vdW-DF2 gives HfF4/Ru(0001), clean surface (0.99 intact molecules per nm²) a d_min(Hf_ads-Ru_surf) of 2.76 angstrom.